[HSE06 hybrid DFT] O-vacancy defect close to the Al2O3-on-GaAs(001) interface (GaAs termination: Ga), 4.7 Å into the amorphous Al2O3 from interface 2, the lower cation-terminated (001) face of GaAs against Al2O3, at a site bonded to 4 Al (remark: one site in one model; one charge is only metastable; includes a wider rearrangement of the stack; not converged with the cell's size; a lower structure may be missing; this method missed its lab check): transition level above valence band of GaAs (+2/+1) = 1.56 eV, transition level below conduction band of GaAs (+2/+1) = -0.31 eV, transition level above valence band of amorphous Al2O3 (+2/+1) = 4.30 eV, transition level below conduction band of amorphous Al2O3 (+2/+1) = 1.14 eV
[r2SCAN meta-GGA] H_i near the HfO2/GaAs(001) interface with Ga termination, 5.4 Å into the GaAs from interface 2, the lower cation-terminated (001) face of GaAs against HfO2, bonded to 1 As + 1 Ga at charge +1, bonded to 1 Ga at charge -1 (remark: one site in one model; one charge is only metastable; the same calculation in HSE06 missed its lab check): transition level above valence band of GaAs (+1/0) = 0.90 eV